Calculated properties

monoclinic zirconium dioxide (P2_1/c, #14), (Ga(Zr)–Sr(Zr)) defect complex, in the q = -3 charge state; r²SCAN (remark: such values missed their lab check); O 1s binding energy shift relative to defect-free bulk in the initial-state approximation (single atom 1.0 Å from the defect centre) -1.22 eV; O 1s binding energy shift relative to defect-free bulk in the initial-state approximation (single atom 2.2 Å from the defect centre) -0.54 eV; O 1s binding energy shift relative to defect-free bulk in the initial-state approximation (single atom 2.3 Å from the defect centre) -0.49 eV; O 1s binding energy shift relative to defect-free bulk in the initial-state approximation (single atom 2.6 Å from the defect centre) -0.81 eV; O 1s binding energy shift from the defect-free crystal in the initial-state approximation, for one atom 3.2 Å from the defect centre (lower value of 2 site types at this distance) -0.72 eV; initial-state ΔEB(O 1s) w.r.t. perfect crystal (one atom at r = 3.2 Å from defect center, higher-valued of 2 site types at this r) -0.66 eV
vapor-phase oxidative addition (OA) step RhH(PF3)3 + SiH4 → RhH2(SiH3)(PF3)3; ωB97X-D3(BJ); q(Rh) (Hirshfeld, product) 0.03 e
aluminum nitride (AlN), (O(N)–Zr(Al)) defect complex, charge -1, spin 1/2, about Cs symmetry, nucleus: Al with 4 N at 1.85 to 1.89 Å, 3.32 Å from the atom with the most spin, mean of 2 alike; r²SCAN on HSE06 geometries; ²⁷Al quadrupolar coupling constant -2.37 MHz; integrated spin magnetization in the atom's Voronoi volume 0.006 electrons
pentatitanium trisilicide (Ti5Si3) (P6_3/mcm, #193), He(i), ground-state configuration, He adjacent to 3 Ti; r²SCAN; energy quantum of the softest of the three localised helium vibrations with the host held fixed 39 meV; ħω_2 of He in the frozen host (ω1 ≤ ω2 ≤ ω3) 62 meV; highest vibrational mode energy ħω of He (host atoms fixed) 62 meV
amorphous In-Zn oxide (In:Zn = 1:1), In atom (bonded to 5 O at 2.08 to 2.26 Å), defect-free, quenched sample 6; r²SCAN with semicore states (remark: such values missed their lab check, which had only other elements; a learned potential made the glass; the sign means little, as η is near 1); nuclear quadrupole interaction constant C_Q(¹¹⁵In) -151 MHz
cubic scandia (Ia-3, #206), v(O), spin state with total moment 1 μB for defect charge +1 and 0 μB for defect charge 0; HSE06 (remark: such values missed their lab check); E(q = +1, Req of q = 0) − E(q = +1, Req of q = +1) 0.89 eV; electron–phonon coupling strength (Huang–Rhys factor) in charge state +1, from the geometry of charge state 0 16; energy of the effective phonon mode at charge +1, 1D configuration coordinate for the +1/0 transition 48 meV; E(q = 0, Req of q = +1) − E(q = 0, Req of q = 0) 0.85 eV; electron–phonon coupling strength (Huang–Rhys factor) in charge state 0, from the geometry of charge state +1 15; energy of the effective phonon mode at charge 0, 1D configuration coordinate for the +1/0 transition 47 meV
initially bare α-MoO3(010), after replacing 3.1 O per nm² by 2 F each, 1.29 nm² cell; rev-vdW-DF2//r²SCAN+rVV10 (remark: the slab may be too thin); vacuum level shift relative to the unmodified surface, referenced to the electrostatic potential deep in the slab -0.24 eV
amorphous mixed oxide of indium, gallium and zinc in the atomic proportions 1:2:1, Zn atom (bonded to 5 O; 3.01 Å from the defect) at interstitial H (charge +1; as a hydroxyl; nearest metals Zn at 2.4 Å, Ga at 2.5 Å, In at 2.7 Å, Zn at 2.8 Å and Zn at 2.9 Å); r²SCAN (remark: such values missed their lab check; a learned potential made the glass); electric quadrupole interaction constant C_Q(⁶⁷Zn) 28.1 MHz; asymmetry parameter η of the electric field gradient tensor 0.26
o-hafnia (Pca2_1, #29), (N(O)–Ti(Hf)) defect complex, charge 0, spin 1/2, on the O site with 3 Hf at a mean 2.10 Å, about C1 symmetry, nucleus: Ti with 1 N at 1.94 Å and 6 O at 2.03 to 2.28 Å, part of the defect, 1.94 Å from the atom with the most spin; PBEsol on HSE06 geometries (remark: not checked against measurements; this charge is never the stable one; the electron may be partly the host's own; the sign means little, as η is near 1); ⁴⁷Ti quadrupolar coupling constant 31.3 MHz
polar Pca2₁ phase of Hf0.75Zr0.25O2 with 6.25 cat.% Mg and compensating vacancies on 3.12% of O sites, stress-free, one Hf23Zr7Mg2O62 SQS, homogeneous ferroelectric reversal along the tetragonal-mediated path; r²SCAN (remark: the same calculation in r2SCAN+rVV10 missed its lab check; real films switch at far lower fields); homogeneous-switching coercive field from the path's steepest slope, forward 11.6 MV/cm; ideal coercive field from the steepest point of the switching energy profile, backward 10.6 MV/cm
interstitial In near the interface of amorphous SiO2 on amorphous InGaZnO4 (model 2), 3.7 Å into the amorphous SiO2 from interface 2, bonded to 4 O at charge +3, bonded to 1 O at charge +1, Fermi level at the VBM of amorphous InGaZnO4, against tetragonal In; r²SCAN (remark: one site in one model; includes a wider rearrangement of the stack; not converged with the cell's size; not checked against measurements); ΔHf (q = +2) -3.56 eV
unsupported 6-cation-layer HfO2 (001) slab cleaved from the monoclinic P21/c phase, bare 2×1 supercell of 53 Å² with 1 Mg substituting for Hf and 1 O vacancy, dopants in cation layer 2 from the surface; r²SCAN+rVV10 (remark: not checked against measurements; the k-mesh can miss a band edge); dopant-side surface ionization potential 7.96 eV; IP (far surface) 7.42 eV; electron affinity Eea of the film face nearer the dopant atoms 3.78 eV; surface electron affinity on the side of the slab furthest from the dopant atoms 3.24 eV; calculated band-gap energy (counting any surface states) 4.18 eV
*MoN(PF3)3 → *MoN(PF3)2 + *PF3 on β-Mo2N(001) (Mo/N-terminated); r²SCAN+rVV10//rev-vdW-DF2 (remark: the same calculation in rev-vdW-DF2 missed its lab check; the program warned about an electronic state); barrier height from the adsorbed reactant to the transition state 0.86 eV
niobium trialuminide (NbAl3) (I4/mmm, #139), D0₂₂ type, tensile loading along [100] superimposed on 4 GPa hydrostatic pressure held fixed, remaining stresses relaxed, stress and strain referred to the pressurized reference state; r²SCAN (remark: not checked against measurements; approximate; only a few wavevectors were tested); ideal strength (true stress, limited by phonon instability) 26.1 GPa; engineering strain at which the crystal first becomes unstable in tension 14.4 %
Ru(0001), with a quarter layer of O in hcp hollows (2×2), gain peak (mostly the rock of CH3 bonded to N; the 3rd highest in wavenumber of 3 such) in the infrared difference spectrum (after less before, reacting groups only, field normal to the surface, 20 cm-1 line width) of the step Ti(NMe2)4 → Ti(NMe2)3* + NMe2*, 1.0 nm² cell; r²SCAN+rVV10 (remark: such values missed their lab check in r2SCAN+rVV10; the product may have lower forms); harmonic vibrational frequency 1066 cm-1
gallium nitride (GaN), (Fe(Ga)–Li(i)) defect complex, most favourable atomic arrangement for each defect charge; HSE06 (remark: not checked against measurements); V_rel (q = 0) 7.2 Å3; rate of change of formation energy with (001) in-plane biaxial tensile strain at charge 0 -132 meV/%; lowest slope of formation energy vs. tensile strain among defect orientations, uniaxial stress along [100], charge 0 -59 meV/%; maximum ∂E_form/∂ε over orientations, uniaxial tension along [100] with lateral relaxation, charge state 0 -38 meV/%
gaseous SnMe3(NiPr2), name: (diisopropylamido)trimethyltin; G0W0@ωB97X-D3(BJ)//ωB97X-D3(BJ) (remark: not checked against measurements); binding energy of occupied level 2, counted from the highest, with levels of like energy grouped 10.1 eV; binding energy of occupied level 3, counted from the highest, with levels of like energy grouped 10.3 eV; binding energy of occupied level 4, counted from the highest, with levels of like energy grouped 11.5 eV; binding energy of occupied level 5, counted from the highest, with levels of like energy grouped 11.9 eV; binding energy of occupied level 6, counted from the highest, with levels of like energy grouped 12.4 eV; binding energy of occupied level 7, counted from the highest, with levels of like energy grouped 12.7 eV
titanium aluminide (TiAl) (P4/mmm, #123), helium interstitial migration; PBEsol on rescaled r²SCAN geometries (remark: not checked against measurements; run without spin, though r2SCAN would give the crystal moments); 3D migration energy barrier Em without zero-point correction 0.28 eV; Em for 3D diffusion (incl. r2SCAN ZPE) 0.25 eV
rutile germania (P4_2/mnm, #136), (N(O)–N(O)) defect complex, charge -1, spin 1/2, about C1 symmetry, nucleus: Ge with 5 O at 1.87 to 1.93 Å and 1 N at 1.90 Å, 1.9 Å from the atom with the most spin; HSE06; ⁷³Ge quadrupolar coupling constant 33.4 MHz; ηQ 0.57; integrated spin magnetization in the atom's Voronoi volume -0.005 electrons; s-orbital spin population in the atom's PAW sphere -0.006 electrons; atomic p spin population ρp (PAW sphere) -0.009 electrons; atomic d spin population ρd (PAW sphere) 0.002 electrons
solid Mo(C5H8N2)(CO)5 (C5H8N2 has SMILES Cn1[c-][n+](C)cc1), molecular crystal, space group Cc, 4 formula units per primitive cell, hypothetical packing copied from the Cr analogue; PBE0-D4//rev-vdW-DF2 (remark: the same calculation in rev-vdW-DF2 missed its lab check on differences between like compounds); sublimation energy excluding zero-point and thermal contributions 104.0 kJ/mol; ΔH_subl at T = 298 K 98.6 kJ/mol; D4 London dispersion contribution to the sublimation energy (no vibrations) 103.0 kJ/mol
amorphous In2O3 (a-In2O3), In atom (neighbours O at 2.08, 2.09, 2.17, 2.20, 2.25 and 2.42 Å; nearest metal In at 3.07 Å; 2.6 Å from the defect) at interstitial H (charge +1; as a hydroxyl; nearest metals In at 2.5 Å, In at 2.6 Å, In at 2.7 Å, In at 2.8 Å and In at 2.9 Å); HSE06 on r²SCAN geometries (remark: such values missed their lab check, which had only other elements; a learned potential made the glass); nuclear quadrupole interaction constant C_Q(¹¹⁵In) 282 MHz; asymmetry parameter η of the electric field gradient tensor 0.81
fluorinated ZnO(10-10) (wurtzite) with F at 11.9 per nm², surface Zn atom (bonded to O and 2 F, and to N of the adsorbate; 0.1 Å below the adsorbate-free surface's top heavy atom) beside intact adsorbed SiMe3(NMe2), adsorption density 0.75 nm⁻²; PBEsol ΔSCF on r²SCAN+rVV10 geometries (remark: its lab check passed, but had no case like this; the surface is metastable, as it has a lower form; a bond of the surface opens); XPS chemical shift of Zn 2p3/2 from the substrate component 0.59 eV
amorphous InGaZnO4 with 6.9 OH per nm², loss peak (mostly the wag of CH2 bonded to C and Zn) in the infrared difference spectrum (after less before, reacting groups only, field normal to the surface, 20 cm-1 line width) of the step O-H* + O-ZnEt* → (O)2Zn* + C2H6 (earlier: ZnEt2 binds at O-H and loses Et as C2H6), 1.2 nm² cell; r²SCAN+rVV10 (remark: not checked against measurements; one small patch, and a learned potential made the glass; the product may have lower forms); IR intensity loss per cell (equivalent single line of the same peak height) 12 km/mol
bare MgO(100), surface Mg atom (bonded to 5 O, and to N of the adsorbate; 0.1 Å above the adsorbate-free surface's top heavy atom) beside intact adsorbed SiH3(NMe2), coverage 0.71 per nm²; PBEsol ΔSCF on r²SCAN+rVV10 geometries (remark: its lab check passed, but had no case like this; its calibration, in a metal, may not carry over); binding energy Eb of the magnesium 2p3/2 level with respect to the vacuum level of the surface without adsorbates (calibrated to one measured line) 53.62 eV